Simulation summary

crystal  symmetry  case  method  average electron effective mass [m0]
trigonal Ga2In2SSe3  P3m1  under biaxial strain of +2% in the (0001) plane, other dimensions fixed  PBE+D3(BJ)  0.10
Al3B5N8  Cm  -2% uniaxial strain along [100]  PBEsol+D3(BJ)  0.40
Na2GeO3  Cmc21  +3% biaxial strain in the (001) plane  GLLB-SC  0.55
WSeS  -  2D sheet  DFT (PBE)  0.32
B2 RbBr  -  uniaxial [110] strain of +1.5%  DFT (PBEsol)  0.31
tetragonal Hg2KRbF6  P4/mmm  -  DFT (PBEsol)  0.35
tetragonal Li3AsO4  I4/mmm  -  PBE+rVV10L  1.00
Zn2HfSnO6  R3  at 4 GPa  GLLB-SC  0.35